Simulation summary

- α-cristobalite SiO2(101) with 4.9 Q3 silanols (single Si-OH) per nm², reaction O-SiMe2(NMe2)* + H2 → O-SiHMe2* + HNMe2 (co-reactant's ligand exchange; following O-H* + SiMe2(NMe2)2 → O-SiMe2(NMe2)* + HNMe2; the grafted Si is bonded to one O of the surface), 1.63 nm² surface cell: RPBE//r²SCAN+rVV10 (remark: not checked against measurements) E_ads before reaction (negative = bound) 0.03 eV, reaction energy from separated reactants to separated products 0.31 eV, reaction energy ΔE, separated reactants → adsorbed products (before desorption) 0.52 eV, energy needed to release the adsorbed product into the gas phase -0.21 eV
- Si(111) terminated with one F per outermost Si atom, etch step (*Si)SiF3 + F2(g) → *SiF + SiF4(g) (F2 breaking the last Si-Si back bond; once the site has reacted with 2 F2), 1.15 nm² surface cell: rev-vdW-DF2//r²SCAN+rVV10 (remark: not checked against measurements; an adsorbed atom starts beneath the surface) E_ads before reaction (negative = bound) -0.06 eV, lowest reaction energy found among the sites, separated reactants to separated products -7.93 eV